Calculated properties

Zr₆SnBi₂ [P6̄2m, No. 189]
functional: DFT (r2SCAN)
D(E) averaged from about 0.2 eV below to about 0.2 eV above EF: 0.367 states/eV per atom

Fe₄ZnGa(010) surface [C2/m, No. 12], 6.0 Å thick film
functional: DFT (r2SCAN)
magnetization M: 1.8 μB/atom

YAu₂GaAl [P4/nmm, No. 129]
functional: HSEsol
D(E) averaged from about 0.4 eV below to about 0.4 eV above EF: 0.369 states/eV per atom

Cd₅ZnTe₆(101̄0) surface [P31m, No. 157], 6.8 Å thick film
functional: HSEsol
calculated electronic band gap: 2.5 eV